Computed values

- trigonal Mo3Se4Te2 (P-3m1): rev-vdW-DF2 ΔEf -0.33 eV atom⁻¹